Q: What does HSE give for D022 Pd3In (+2.25% uniaxial deformation along [110])?
A: The density of states within about 0.2 eV of the Fermi level is 0.263 states/eV per atom, the mean Fermi velocity is 9.537 10⁵ m/s, the energy relative to the unstrained cell is 2.173 meV/atom and the uniaxial stress, positive in tension is 1.788 GPa.

Task: estimate the GGA-PBEsol result for Ge1 Si1 in R3, No. 146 (under 5 GPa).
Answer: volume 18 Å³ per atom